{"formula": "Mg₆Cd₂S₅Te₃", "sg": "#156", "case": "+1% biaxial strain parallel to (0001), zero out-of-plane strain", "xc": "DFT-HSE06", "computed smallest direct gap [eV]": 1.404, "hole mass (harmonic mean over directions) [m_e]": 0.385, "energy relative to the unstrained cell [meV/atom]": 1.681, "mean in-plane stress, positive in tension [GPa]": 1.066}
{"formula": "SnMn₃", "sg": "#223", "xc": "PBEsol+DMFT", "remark": "not the ground state", "largest lasting moment of a d shell in the paramagnet [μB]": 3.506, "largest instantaneous moment of a d shell [μB]": 3.655}
{"formula": "BiAgCuO₃", "sg": "#7", "xc": "DFT-PBEsol", "shear modulus (Hill average) [GPa]": 25.06, "Young's modulus (Hill average) [GPa]": 67.89, "Poisson's ratio (Hill average)": 0.355, "longitudinal speed of sound in a polycrystal [km/s]": 3.619, "transverse speed of sound in a polycrystal [km/s]": 1.717, "elastic Debye temperature [K]": 238.9}
{"formula": "NbMoAuAl5", "sg": "Pmm2", "xc": "DFT-r2SCAN", "density of states within about 0.2 eV of the Fermi level [states/eV per atom]": 0.312, "shear modulus (Hill average) [GPa]": 94.56, "Young's modulus (Hill average) [GPa]": 234.4, "Poisson's ratio (Hill average)": 0.239, "longitudinal speed of sound in a polycrystal [km/s]": 6.308, "transverse speed of sound in a polycrystal [km/s]": 3.692}
{"formula": "Ti₈N", "sg": "#136", "xc": "DFT-r2SCAN", "formation energy [eV per atom]": -0.40}
{"formula": "VWNb₂S₈", "sg": "#25", "xc": "r²SCAN+D3(BJ)", "lattice constant a [Å]": 3.262, "lattice constant b [Å]": 12.18, "lattice constant c [Å]": 5.645, "density [g/cm³]": 5.015, "mean distance to the nearest neighbour [Å]": 2.409}
{"formula": "trirutile TiLi₂F₆", "case": "(100) in-plane biaxial strain of +1.6%", "xc": "G0W0+BSE", "binding energy of the lowest direct exciton [eV]": 3.173, "energy of the lowest bright exciton [eV]": 6.367, "refractive index at 589 nm with excitons": 1.546}
{"formula": "SnGe₂SeTe₂", "sg": "#139", "xc": "DFT-PBEsol", "remark": "without LO-TO splitting", "highest zone-center phonon [cm⁻¹]": 117}
{"formula": "Al₃NiRu₂", "sg": "#123", "case": "-0.8% axial strain in the [001] direction", "xc": "MACE-MPA-0 (machine-learned potential)", "volume [Å³ per atom]": 13.1}
{"formula": "NaKCsP", "sg": "#164", "xc": "DFT-PBEsol", "lattice constant a [Å]": 5.186, "lattice constant c [Å]": 11.63, "density [g/cm³]": 2.771, "mean distance to the nearest neighbour [Å]": 3.242}
{"formula": "Fe₆NiCo", "sg": "#65", "case": "under +4.5% shear between [010] and [100]", "xc": "DFT-r2SCAN", "mean distance to the nearest neighbour [Å]": 2.412, "shortest distance from Fe to its first shell of neighbours [Å]": 2.412, "longest distance from Fe to its first shell of neighbours [Å]": 2.517}
{"formula": "CoNiRu", "sg": "P3m1", "xc": "SevenNet-0 (machine-learned potential)", "elastic constant C44 [GPa]": 36.76, "Poisson's ratio (Hill average)": 0.394, "longitudinal speed of sound in a polycrystal [km/s]": 5.108, "transverse speed of sound in a polycrystal [km/s]": 2.134, "elastic Debye temperature [K]": 312.4}
{"formula": "C10H12As2O8S2", "sg": "P-1", "xc": "AK13", "remark": "doubtful", "hole mass (harmonic mean over directions) [m_e]": 3.491}
{"formula": "Pt₉CrSc₂", "sg": "#123", "xc": "PET-OMat-S (machine-learned potential)", "bulk modulus [GPa]": 194}
{"formula": "C₁₈H₈Se₄", "sg": "#14", "xc": "r²SCAN+D3(BJ)", "electron effective mass [electron masses]": 3.04}
{"formula": "In₂Au₃PdCa₂", "sg": "#156", "case": "(0001) in-plane biaxial strain of +1%", "xc": "DFT-HSE06", "computed band gap [eV]": 0.00}